DFT results

| Formula | Space group | Functional | Result |
|---|---|---|---|
| Sc2CO | R-3m | r2SCAN+rVV10 | shear modulus μ 131 GPa; elastic modulus (E) 315 GPa |
| Ba3Mg8Cd(PO4)8 | P-3 | r2SCAN0 | magnetic moment 0.00 μ_B/atom |